1. Ge$_2$O$_7$Ti$_2$ [#12], on the lattice of Ti2Si2O7: LDA total magnetic moment per atom 0.18 Bohr magnetons per atom